DFT results

compound; space group; case; theory; remark; result
O2/RuO2(110), clean surface; -; coverage 0.85 per nm², intact; vdW-DF2; the same calculation in r2SCAN+rVV10 missed its lab check; binding energy to the surface (negative if bound) -1.09 eV
non-crystalline In–Ga–Zn oxide with [In]:[Ga]:[Zn] = 5:1:3; -; O atom (bonded to 2 In and 1 Ga at 1.83 to 2.21 Å), defect-free, quenched sample 3; r²SCAN; "such values missed their lab check; a learned potential made the glass"; "¹⁷O quadrupole coupling constant (C_Q) 2.56 MHz; quadrupolar asymmetry 0.86"
EtOH adsorbed on amorphous SiO2 with 2.1 OSiMe3 and 2.1 OH per nm²; -; coverage 0.69 per nm², intact; r²SCAN+rVV10; "distant slab atoms move, so it may depend on the cell's size; one small patch, and a learned potential made the glass; the surface is metastable, as it has a lower form"; "deformation energy of the surface 0.19 eV; ΔE_def of the adsorbate 0.02 eV; E_int between the deformed adsorbate and surface -1.03 eV; non-local van der Waals contribution to the adsorption energy -0.26 eV"
[Zn(C6H5O)(H2O)5]⁺ cation in water; -; "octahedral, singlet, ligand bound by 1 phenolic O; ligand, in any protonation state: phenolate"; B3LYP-D4/C-PCM with 12 explicit outer waters; -; "mean bond length from Zn to the ligand's phenolic O 2.062 Å; mean bond length ⟨Zn–O_w⟩ 2.166 angstrom; number of H-bonds donated to outer-shell waters 10; number of hydrogen bonds accepted from outer-sphere water molecules 6"
surface step NH3* + I* → NH2* + HI* on the (111) face of copper; -; -; optB88-vdW//rev-vdW-DF2; not checked against measurements; ΔE_rxn (species adsorbed separately) 2.11 eV
thermal ALD of RuSi on Ru/Si-terminated CsCl-type RuSi(110) from Ru3(CO)12, then SiH4, then H2; -; doses: 10 Pa for 2 s then 100 Pa for 10 s then 100 Pa for 10 s, with 5 s purges; a mean-field microkinetic model on rev-vdW-DF2 (worse than guessing on published processes); "this model missed its lab check; growth from the precursor alone may be false; the model has no sink for the precursor's carbon, so any that stays limits growth; unlimited, CVD-like growth from an endless supply of gas, off the film's composition, with solid C favoured"; "net Ru GPC at 200 °C 460 atoms/nm²; net Si GPC at 200 °C 690 atoms/nm²; net Ru GPC at 400 °C 140000 atoms/nm²; net Si GPC at 400 °C 210000 atoms/nm²"
gas-phase reaction Ti(OMe)4 + H2O → Ti(OH)(OMe)3 + MeOH; -; -; transition-state theory on r²SCAN-D4//PBE0-D3(BJ); "not checked against measurements; the saddle lies below the separated products; the barrier from the reactants' complex may be much higher"; "log10 of the pseudo-first-order rate constant in s⁻¹ at 100 Pa of co-reactant and 200 °C 1.7; log10 of the pseudo-first-order rate constant in s⁻¹ at 100 Pa of co-reactant and 300 °C 1.8; log10 of the pseudo-first-order rate constant in s⁻¹ at 100 Pa of co-reactant and 400 °C 1.9"
neutral Ca atom interacting with a neutral Hg atom in vacuum; -; lowest electronic state found, the interaction energy over the bare nuclei's repulsion; scalar-relativistic r²SCAN; not checked against measurements; "φ(r = 1.3 Å) 0.00287; φ(r = 1.4 Å) 0.00213; φ(r = 1.5 Å) 0.00159; φ(r = 1.6 Å) 0.00121; φ(r = 1.8 Å) 0.000700; φ(r = 2 Å) 0.000404"
Ag at the (10-11)[1-210] symmetric tilt grain boundary in hcp Ru; -; substituting for Ru, 2.53 solute atoms per nm²; r²SCAN; -; "minimum Ag-Ru internuclear distance 2.63 angstrom; Bader-analysis charge state of the silver solute (negative = electrons gained) -0.09 e; GB expansion along the plane normal, referenced to the clean GB 0.06 angstrom"
(111) surface of cubic bixbyite Y2O3, initially clean, following adsorption of 9.3 HCl nm⁻²; -; removal of one surface atom as H2O(g), 1.94 nm² cell; RPBE//r²SCAN+rVV10; "not checked against measurements; a rebuilt layer, which a real surface needn't reach; an upper bound"; minimum removal energy over the sites sampled, any ligands coming from the surface 0.57 eV
neutral Co atom interacting with a neutral Rb atom in vacuum; -; lowest electronic state found, relative to the separate atoms; scalar-relativistic LDA; not checked against measurements; "energy relative to the separated atoms at R = 0.6 Å 898.3 eV; energy relative to the separated atoms at R = 0.7 Å 523.4 eV; energy relative to the separated atoms at R = 0.8 Å 295.3 eV; energy relative to the separated atoms at R = 0.9 Å 170.0 eV; energy relative to the separated atoms at R = 1 Å 101.0 eV; energy relative to the separated atoms at R = 1.1 Å 61.24 eV"
orthorhombic Co2P; -; -; r²SCAN+rVV10//rev-vdW-DF2; not checked against measurements; ΔH_f(298 K) from Co(s) and P(s, black), harmonic approximation -0.429 eV/atom
Pd2Si; P-62m; 0.2 at.% excess Si; RPBE + transition-state theory with r²SCAN vibrations; "the same calculation in r2SCAN missed its lab check on diffusion in compounds; the vibrations may not be converged with the k-points; the crystal distorts easily, so it may depend on the cell; may be far off, as the crystal is nearly unstable; a lower path may exist"; "log10 D_Si (cm²/s) at 100 °C, ∥ c, net transport, not tracer -5.6; log10 D_Si (cm²/s) at 300 °C, ∥ c, net transport, not tracer -5.6; log10 D_Si (cm²/s) at 400 °C, ∥ c, net transport, not tracer -5.6"
non-crystalline In–Ga–Zn oxide with [In]:[Ga]:[Zn] = 1:1:4; -; "O atom (bonded to 1 Ga and 2 Zn; 3.29 Å from the defect) at an O vacancy holding one H (charge +1; as H on metal; the missing O was bonded to 4 Zn; nearest metals Zn at 1.9 Å, Zn at 2.1 Å, Zn at 2.4 Å, Zn at 2.8 Å and Zn at 2.9 Å)"; r²SCAN; "such values missed their lab check; a learned potential made the glass"; "¹⁷O quadrupole coupling constant (C_Q) -3.76 MHz; quadrupolar asymmetry 0.52"
non-crystalline In–Ga–Zn oxide with [In]:[Ga]:[Zn] = 10:1:1; -; "13 non-hydroxyl O atoms (those within 4 Å of the defect) at interstitial H (charge +1; as a hydroxyl; nearest metals Zn at 2.4 Å, In at 2.6 Å, Ga at 2.6 Å, In at 2.7 Å and In at 2.8 Å)"; r²SCAN; "not checked against measurements; a learned potential made the glass; without the cell's charged background, about 0.2 eV higher per unit of positive charge"; average defect-induced change in the initial-state O 1s binding energy of the same atoms 0.16 eV
gaseous AlOI; -; name: iodooxoaluminium; ωB97X-D3(BJ); -; "q_Hirshfeld(Al) 0.61 e; q_Hirshfeld(O) -0.58 e; q_Hirshfeld(I) -0.03 e"
gas-phase reaction Rh(acac) + SiH4 → RhH(SiH3)(acac); -; acac: acetylacetonate; ωB97X-D3(BJ); a ground state's spin is unsure; Rh partial charge in the first reactant (Hirshfeld scheme) 0.36 e
amorphous In-Ga-Zn oxide (In:Ga:Zn = 2:1:2); -; "In atom (with a share of the trapped electrons; neighbours O at 2.12, 2.19, 2.39 and 2.42 Å; nearest metal In at 3.10 Å; 1.85 Å from the defect) at an O vacancy (charge 0; the missing O was bonded to 3 In; nearest metals In at 1.8 Å, In at 1.9 Å, In at 2.5 Å, In at 3.2 Å and Zn at 3.5 Å)"; r²SCAN; a learned potential made the glass; n_s(defect) − n_s(no defect) within the same atom's sphere 0.14
GaAs (F-43m) with Si on 6.25% of the As sites (1.4×10²¹ cm⁻³); -; periodic array of neutral dopants, at the undoped r2SCAN lattice, no spin-orbit coupling; LAK on r²SCAN geometries; not checked against measurements; penetration of the Fermi level into the valence band of the impurity-free host with as many holes in a uniform negative background 0.340 eV
B33 TiNi; -; r2SCAN structure, axes a < c < b; HSE; -; "ρ₀λ product along a (constant mean free path approximation) 17.8 ×10⁻¹⁶ Ω m²; ρ₀λ product along b (constant mean free path approximation) 30.1 ×10⁻¹⁶ Ω m²; resistivity–mean free path product for transport along c, constant-λ approximation 20.5 ×10⁻¹⁶ Ω m²; constant-mean-free-path ρλ (harmonic mean over the three principal axes) 21.7 ×10⁻¹⁶ Ω m²"
dicobalt hexacarbonyl tert-butylacetylene adsorbed on W(110), with half a layer of O in threefold hollows (2×1); -; coverage 0.59 per nm², intact; vdW-DF2; a bond of the surface opens; d_min(C_ads-W_surf) 2.15 angstrom
c-Ge (Fd-3m) at a substitutional Al doping level of 3.4×10²⁰ cm⁻³ (atomic fraction 0.781%); -; periodic array of neutral dopants, at the undoped r2SCAN lattice, no spin-orbit coupling, conduction band edge taken at L; TASK on r²SCAN geometries; the same calculation in HSE06 missed its lab check; "shift of the absorption onset to higher energy on adding as many holes to the rigid bands of the undoped host 0.450 eV; optical effective mass m*_opt (undoped host, rigid bands, same hole concentration) 0.249 m0; unscreened Drude plasma frequency of the pure host with equivalent rigid-band hole doping 1.38 eV"
tetragonal (P42/nmc) Hf0.5Zr0.5O2 with Al on 12.5% of the cation sites and compensating vacancies on 3.12% of the O sites; -; clamped to the polar phase's (001) plane at +2% biaxial strain, in its own lowest orientation, one quasi-random Hf14Zr14Al4O62 cell; r²SCAN+rVV10; "not checked against measurements; the tetragonal cell is distorted, and is tetragonal only on average"; "short lattice constant of the pseudocubic cell 4.996 angstrom; intermediate edge length of the pseudocubic cell 5.096 angstrom; longest cell edge in the pseudocubic setting 5.333 angstrom"
Sr-doped polar orthorhombic HfO2 (Pca2₁) with Sr on 3.12% of cation sites and charge-compensating vacancies on 1.56% of O sites; -; (111) film at +1% biaxial strain, one quasi-random Hf31SrO63 cell, single domain, axis 1 the long one and 3 along the polarization as counted from fluorite; r²SCAN+rVV10; not checked against measurements; "elastic constant C44 91 GPa; elastic constant C55 83 GPa; elastic constant C66 120 GPa"
cation-codoped polar orthorhombic Hf0.5Zr0.5O2 containing Y (6.25% of cation sites) and Ta (6.25% of cation sites); -; (001) film at -2% biaxial strain, one quasi-random Hf14Zr14Y2Ta2O64 cell, single domain, axis 1 the long one and 3 along the polarization as counted from fluorite; GGA-PBEsol; not checked against measurements; "elastic constant C44 87 GPa; elastic constant C55 96 GPa; elastic constant C66 142 GPa"
surface reaction TiHNCl_ads → TiHN_ads + Cl_ads on TiN(100), N/Ti termination; -; -; optB88-vdW//rev-vdW-DF2; the same calculation in rev-vdW-DF2 missed its lab check; activation energy from the adsorbed reactant 1.33 eV
Ca/Ge co-substituted wurtzite GaN with cation-site fractions of 8.33% Ca and 8.33% Ge; -; stress-free, one quasi-random Ga40Ca4Ge4N48 cell; HSE; not checked against measurements; c-axis longitudinal acoustic velocity with piezoelectric stiffening 7.73 km/s
non-crystalline In–Ga–Zn oxide with [In]:[Ga]:[Zn] = 4:2:3; -; O atom (bonded to 1 In, 1 Ga and 1 Zn at 1.81 to 2.01 Å), defect-free, quenched sample 1; r²SCAN; "such values missed their lab check; a learned potential made the glass"; "¹⁷O quadrupole coupling constant (C_Q) 5.72 MHz; quadrupolar asymmetry 0.43"
one cesium atom on an unsupported, defect-free monolayer of 1H-WS2; -; -; RPBE on r²SCAN+rVV10 geometries; the same calculation in r2SCAN+rVV10 missed its lab check; "E_b at the lowest-energy site, relative to the free atom (positive = bound) 0.91 eV; energy at the top of the pass-through barrier, relative to the atom far from the sheet 14.64 eV"
non-crystalline In–Ga–Zn oxide with [In]:[Ga]:[Zn] = 2:1:1; -; O atom (bonded to 3 In and 1 Ga at 1.85 to 2.33 Å), defect-free, quenched sample 5; LAK on r²SCAN geometries; "such values missed their lab check; a learned potential made the glass"; ¹⁷O quadrupole coupling constant (C_Q) -3.26 MHz
appearance of H⁺ from gaseous C2H3Cl under electron impact (co-products: CHClCH + 2 e⁻); -; parent molecule: chloroethylene; ωB97M-V//ωB97X-D3(BJ); -; thermochemical reaction threshold ΔE(0 K) 18.23 eV
BO(a) → B(a) + O(a) dissociation step on the Mo(111) facet; -; -; RPBE//rev-vdW-DF2; not checked against measurements; ΔE_rxn (species adsorbed separately) 0.42 eV